Ag<sub>5</sub>PS<sub>4</sub>Cl<sub>2</sub> [#38], +3% uniaxial strain along [001], other dimensions held by DFT (PBEsol) -> electron effective mass m* 0.22 mₑ
ordered Bi<sub>2</sub>S<sub>1.5</sub>Te<sub>1.5</sub> [#8], +2.4% biaxial strain in the (100) plane, other dimensions held by PBE+D3(BJ) -> electron effective mass m* 0.25 mₑ
BaSrHfZrO<sub>6</sub> [#216] by LAK -> electron effective mass m* 0.53 mₑ
Ga5ScN6 [Cm] by vdW-DF-C09 -> electron effective mass m* 0.20 mₑ
CsTlCl3 [Fm-3m] by r2SCAN meta-GGA -> electron effective mass m* 0.32 mₑ
ordered Ge<sub>1.5</sub>Si<sub>1.5</sub>N<sub>4</sub> [#9] by DFT-LDA -> electron effective mass m* 0.40 mₑ
In4TeSeS2, sheet, +2% uniaxial strain in its plane, at right angles to a shortest lattice vector by optB86b-vdW -> electron effective mass m* 0.20 mₑ
cubic perovskite CsCdF3, -1% biaxial strain in the (001) plane by DFT (PBEsol) -> electron effective mass m* 0.39 mₑ
LiBi2NbO6 [Pm], +2% biaxial strain in the (010) plane by DFT (PBEsol) (remark: doubtful) -> electron effective mass m* 0.83 mₑ
2H-MoTe<sub>2</sub>, +3.6% uniaxial strain along [1-100] by rVV10 (remark: doubtful) -> electron effective mass m* 0.61 mₑ
CdSn<sub>3</sub>Mg<sub>2</sub>O<sub>6</sub> [#99] by DFT-LDA -> electron effective mass m* 0.61 mₑ
Al<sub>4</sub>Te<sub>2</sub>SeS [#6] by DFT (PBE) (remark: doubtful) -> electron effective mass m* 0.54 mₑ
ordered Mg<sub>0.4</sub>Zn<sub>0.6</sub>Se [#160] by DFT (PBEsol) -> electron effective mass m* 0.12 mₑ
CsInS2 [I4/mcm] by DFT (PBEsol) -> electron effective mass m* 0.29 mₑ
Sn<sub>2</sub>ZrTiO<sub>6</sub> [#99] by r2SCAN meta-GGA (remark: doubtful) -> electron effective mass m* 0.54 mₑ
BaPbTi<sub>2</sub>O<sub>6</sub> [#25], on the lattice of BaPbZr2O6 by DFT (PBEsol) (remark: doubtful) -> electron effective mass m* 0.89 mₑ